DFT results

ordered Sc0.5In0.5N in P3m1, no. 156, at 12 GPa by PET-OMat-S (machine-learned potential) -> atomic volume 13.4 Å^3/atom
K2SeO4 in I4/mmm, no. 139 by HSE06 -> formation enthalpy -0.94 eV per atom [experiment: K2SeO4 (Pnma): formation enthalpy = -1110 kJ/mol, or -1.6435 eV/atom (298 K)]